First-principles data

When InN is calculated with PBEsol0, the calculated band gap is 1.32 eV. Measurements on it find a band gap of 0.7 eV (300 K, direct).
We ran DFT (r2SCAN) on sulvanite-type Cu3Se4Ta [P-43m] (under uniaxial strain of +0.8% in the [111] direction) and found that its minimum optical phonon frequency ω_min at the Γ point (imaginary modes negative) is 74.73 1/cm, its average electronic part of the relative permittivity is 6.550, its direction-averaged n(0) is 2.559 and its Δn (ne − no) is 0.008.
When CdS4TeZn4 [R3m] is calculated with DFT (PBE), the E_form is -0.65 eV/atom.
When Pt5S7Se3 [P3m1] (under uniaxial strain of -1.6% in the [1-100] direction) is calculated with rev-vdW-DF2, the cell parameter a is 3.597 Å, the lattice parameter c is 25.13 Å, the crystallographic density Dx is 8.387 g/cm3, the ⟨dNN⟩ is 2.430 Å, the shortest center-to-vertex distance in the S coordination polyhedron is 2.403 Å and the longest S–neighbour distance in the first coordination sphere is 2.424 Å.
When NaO [Immm] (-2.4% (010) biaxial strain) is calculated with r2SCAN+D3(BJ), the hole effective mass mh* harmonically averaged over directions is 2.662 m₀, the elastic strain energy is 5.339 meV atom⁻¹ and the average in-plane stress (σxx + σyy)/2 (tensile > 0) is -2.778 GPa.
We ran DFT (PBE) on GeS2 [Pa-3] and found that its calculated band gap is 0.00 eV. As measured, GeS2 (phase not stated) has a band gap of 3.4 eV.
When ZrCuGa2 [P4/nmm] is calculated with DFT (PBEsol), the density of states within about 0.2 eV of the Fermi energy is 0.371 states/eV per atom.
When MgO6Zn5 [Cm] is calculated with DFT (PBE), the hole effective mass mh* harmonically averaged over directions is 0.578 m₀.
When CuZr [Cmcm] is calculated with MACE-MPA-0 (machine-learned potential), the relative total energy (Cm phase taken as zero) is 2.72 meV atom⁻¹.
We ran rev-vdW-DF2 on a 2D sheet of Se4SnV and found that its magnetic moment is 0.14 μB/atom.
When a sheet of GeSc2SeTe3 (-0.5% biaxial strain in its plane) is calculated with rev-vdW-DF2 (remark: doubtful), the electron affinity χ is 4.86 eV.
When Al5Co3 [Im-3m] is calculated with WC, the density of states within about 0.2 eV of the Fermi energy is 0.580 states/eV per atom, the DOS spin polarization near EF is 2.82 % and the largest atomic spin magnetic moment is 0.062 Bohr magnetons.
We ran DFT (PBE) on a 2D sheet of MoSeTe (in-plane strain: +1%, biaxial) and found that its elastic strain energy is 2.139 meV atom⁻¹ and its average in-plane stress σ2D (+ tensile, − compressive) is 1.120 N/m.
When rock-salt BaTe (under uniaxial strain of +3.6% in the [001] direction) is calculated with MACE-MPA-0 (machine-learned potential), the elastic strain energy is 10.90 meV atom⁻¹ and the stress along the uniaxial loading direction (positive for tension) is 2.040 GPa.
When anti-Ruddlesden–Popper As2Ca4O [I4/mmm] (under uniaxial strain of -1% in the [001] direction) is calculated with DFT (PBE), the average electron effective mass is 0.27 m₀.
When Nb4Te3 [R-3m] is calculated with DFT (r2SCAN), the calculated band gap is 0.00 eV.